DFT results

gas-phase ligand exchange SiH(N(CH3)2)3 + Zn(C2H5)2 → SiH(CH2CH3)(N(CH3)2)2 + Zn(N(CH3)2)(C2H5) by ωB97M-V//ωB97X-D3(BJ) → Eckart transmission coefficient for the highest-energy transition state at 100 °C 1, Eckart transmission coefficient for the highest-energy transition state at 200 °C 1, Eckart transmission coefficient for the highest-energy transition state at 300 °C 1, Eckart transmission coefficient for the highest-energy transition state at 400 °C 1